monoclinic zirconium(IV) oxide, pair made of a substitutional Mg impurity at the Zr site and a substitutional F impurity at the O site, charge 0, spin 1/2, on the O site with 3 Zr at a mean 2.09 Å, about C1 symmetry, nucleus: Zr with 7 O at 2.03 to 2.26 Å, 2.2 Å from the atom with the most spin; r2SCAN on HSE06 geometries (remark: this charge is never the stable one; the isotropic part lacks core polarization; in a test radical the isotropic part was over 25% off the all-electron value); ⁹¹Zr anisotropic hyperfine coupling constant b (A∥ = a + 2b): 0.57 MHz
ordered Hf0.5Zr0.5O2 [Pc], pair made of a substitutional Y impurity at the Hf site and a substitutional Al impurity at the Zr site, polar orthorhombic phase, Hf and Zr in alternate (001) planes, charge -1, spin 1/2, about C1 symmetry, nucleus: Zr with 7 O at 2.02 to 2.40 Å, 2.4 Å from the atom with the most spin; HSE06 (remark: this charge is never the stable one; the isotropic part lacks core polarization); ⁹¹Zr anisotropic hyperfine coupling constant b (A∥ = a + 2b): -0.23 MHz